Calculated properties

Within transition-state theory on rev-vdW-DF2//r²SCAN+rVV10, the reaction Ru(tmm)(CO)3 → Ru(tmm)(CO)2* + CO* (Ru(tmm)(CO)3 = tricarbonyl(trimethylenemethane)ruthenium) at a full inhibitor layer of iodoethane (bound by EtI → C2H5* + I*; 1.7 per nm²) on clean TiN(100) (1.78 nm² periodic slab, gas held at 10 Pa) (remark: not checked against measurements; an unconfirmed saddle; with estimated vibrations) is found to have a log10 of the reverse rate constant in s⁻¹ (250 °C) of 0.1.